Computed values

Rh20Al80 in amorphous form, formed by rapid cooling of the melt by PBEsol (remark: a learned potential made the glass) → shortest Rh–Rh distance 2.81 Å, shortest d(Rh–Al) 2.37 Å, shortest Al–Al distance 2.51 Å